{"compound": "BrI₂Sc", "space_group": "No. 12", "system": "at 1.5 GPa", "method": "HSE06+D3", "calculated band gap [eV]": 2.17}
{"compound": "hexagonal GaMnPt", "method": "PBEsol+DMFT", "calculated band gap [eV]": 0.00}
{"compound": "Al₄BaZn₃", "space_group": "No. 123", "method": "vdW-DF3-opt1", "density of states within about 0.2 eV of the Fermi level [states/eV per atom]": 0.352}
{"compound": "Ag₄PdSr", "space_group": "No. 187", "method": "optB86b-vdW", "density of states within about 0.2 eV of the Fermi level [states/eV per atom]": 0.287}
{"compound": "Ag₂PRbS₄", "space_group": "No. 121", "method": "r2SCAN", "volume [Å³ per atom]": 23.3}
{"compound": "Sr2NbO4", "space_group": "I4/mmm", "system": "at 20 GPa", "method": "AM05", "volume [Å³ per atom]": 13.1}
{"compound": "BaHgSn", "space_group": "No. 187", "method": "HSE06", "elastic Debye temperature [K]": 177.1}
{"compound": "Fr₄P₂Zn", "space_group": "No. 166", "method": "SCAN", "hole mass (harmonic mean over directions) [m_e]": 1.070}
{"compound": "Al₅P₃Se₃", "space_group": "No. 25", "method": "HSEsol", "calculated band gap [eV]": 1.56}
{"compound": "AgIn₅", "space_group": "No. 189", "method": "PBEsol", "volume [Å³ per atom]": 23.8}
{"compound": "AuBaGaLa", "space_group": "No. 216", "method": "HSE06", "volume [Å³ per atom]": 29.8}
{"compound": "hexagonal close-packed Ru", "method": "r2SCAN", "bulk modulus [GPa]": 341, "observed": "bulk modulus 320.8 GPa (300 K)"}
{"compound": "Ca₂O₃Zn", "space_group": "No. 11", "method": "rigid-ion Morse (force field)", "shear modulus (Hill average) [GPa]": 58.15, "Young's modulus (Hill average) [GPa]": 151.3, "Poisson's ratio (Hill average)": 0.301, "longitudinal speed of sound in a polycrystal [km/s]": 6.793, "transverse speed of sound in a polycrystal [km/s]": 3.623, "elastic Debye temperature [K]": 525.0}
{"compound": "AuCa₂NPt", "space_group": "No. 123", "method": "SevenNet-l3i5 (machine-learned potential)", "shear modulus (Hill average) [GPa]": 33.37, "Young's modulus (Hill average) [GPa]": 86.84, "elastic constant C11 [GPa]": 98.19, "elastic constant C12 [GPa]": 26.86, "elastic constant C13 [GPa]": 52.45, "elastic constant C33 [GPa]": 289.8}
{"compound": "Ga₂Hf₂La", "space_group": "No. 139", "method": "AM05", "density of states within about 0.2 eV of the Fermi level [states/eV per atom]": 1.126}
{"compound": "AlHKP", "space_group": "No. 186", "system": "on the lattice of RbAlPH", "method": "WC", "calculated band gap [eV]": 2.27}